Simulation summary

compound & space group & system & functional & remark & result \\
\hline
lead beryllium sulfide PbBeS$_2$ & No. 166 & at 1.5 GPa & revTPSS & - & DOS within ~0.2 eV of E$_F$ 0.077 states/eV per atom \\
Co2AuCuN & P4/mmm & - & PET-OMat-S (machine-learned potential) & not the ground state & bulk elastic modulus 174 GPa \\